DFT results

DFT-HSE06 run on orthorhombic Sr2ScGaS5 in #36, missing S atom, Wyck. 4a, frac. coords. 0 0.29 0.02 (remark: further charges may be stable) finished: charge-state transition level (+2/+1) referenced to the VBM = 2.13 eV, charge-state transition level (+2/+1) under the CBM = 0.80 eV, charge-state transition level (+1/0) referenced to the VBM = 2.80 eV, charge-state transition level (+1/0) under the CBM = 0.13 eV
DFT-r2SCAN run on tetragonal Zr2WSi2 in #127, (110) slab, terminated by half a layer of Si, with Zr2Si2 beneath finished: vacuum work function = 4.70 eV